{"compound": "Lu6Pt7Cu", "space_group": "#148", "method": "MS2", "volume per atom [Å^3/atom]": 19}
{"compound": "W5Re2Ge2", "space_group": "#139", "method": "r2SCAN", "volume per atom [Å^3/atom]": 15}